Computed values

- β-Si$_{3}$N$_{4}$(0001) surface with 6.0 NH$_{2}$ and 6.0 NH groups per nm², N atom (in C6H20N4Ta; bonded to 2 C and Ta; one of 3 alike) of the adsorbed product of the step N-Ta(NMe2)4* + NH3 → N-Ta(NH2)(NMe2)3* + HNMe2 (earlier: Ta(NMe2)5 binds at N-H and loses NMe2 as HNMe2), adsorbed at a surface density of 0.67 × 10¹⁴ per cm²: r2SCAN on r2SCAN+rVV10 geometries (remark: the product may have lower forms) Bader charge of N (ground state) -1.23 e, Bader charge of N (with the core hole, counting its charge) -1.18 e, adsorbate's gain of Bader electrons with the core hole (which overstates the charge transfer) 0.15, range of the initial-state N 1s shifts over the like atoms (highest less lowest) 0.11 eV